DFT results

Task: estimate the r²SCAN+rVV10 result for a (11-1)-oriented surface of monoclinic GdAg3Br6 [#5].
Answer: surface energy per unit area 0.26 J/m²

Task: estimate the r²SCAN+rVV10 result for the tetragonal PbTe$_2$ (213) surface [No. 140].
Answer: surface energy per unit area 0.39 J/m²

Task: estimate the r²SCAN+U+rVV10 result for the tetragonal Cu$_3$SiO$_4$ (101) surface [No. 121].
Answer: surface energy per unit area 0.96 J/m²

Q: What does r²SCAN give for the monoclinic RuAl$_{24}$Ga$_7$N$_{32}$ (110) surface [No. 8]?
A: The surface energy per unit area is 2.20 J/m².

Task: estimate the r²SCAN result for the tetragonal SnNi$_2$LaSb (112) surface [No. 129] (non-spin-polarized).
Answer: surface energy per unit area 1.05 J/m²

Q: What does r²SCAN give for the triclinic BeHg$_3$Mg$_8$Se$_{12}$ (-132) surface [No. 1]?
A: The surface energy per unit area is 0.43 J/m².

Q: What does r²SCAN+rVV10 give for the (311) surface of Al4Sb3As [P-43m]?
A: The surface energy per unit area is 0.92 J/m².

Q: What does r²SCAN+rVV10 give for the (011) surface of Li2SnS3 [C2/c]?
A: The surface energy per unit area is 0.63 J/m².

Q: What does r²SCAN give for the (21-30) surface of TaRhGa [P63/mmc]?
A: The surface energy per unit area is 2.17 J/m².

Q: What does r²SCAN give for the (211) surface of Heusler Ni2NbGa [Fm-3m] (no spin)?
A: The surface energy per unit area is 2.12 J/m².

Q: What does r²SCAN+rVV10 give for the monoclinic AuTlBr$_4$ (112) surface [No. 15]?
A: The surface energy per unit area is 0.23 J/m².

Task: estimate the r²SCAN result for the monoclinic ZnCu$_2$GeTe$_3$S (100) surface [No. 8].
Answer: surface energy per unit area 0.38 J/m²

Q: What does r²SCAN+rVV10 give for the monoclinic InCdAgSe$_3$ (010) surface [No. 9]?
A: The surface energy per unit area is 0.45 J/m².

Q: What does r²SCAN give for the orthorhombic NiSrGe (101) surface [No. 62] (non-spin-polarized)?
A: The surface energy per unit area is 0.77 J/m².

Task: estimate the RPBE result for the hexagonal BiZnCs (0001) surface [No. 187].
Answer: surface energy per unit area 0.21 J/m²

Q: What does r²SCAN+rVV10 give for the (001) surface of Ca3SnSe4 [Pmmm]?
A: The surface energy per unit area is 0.58 J/m².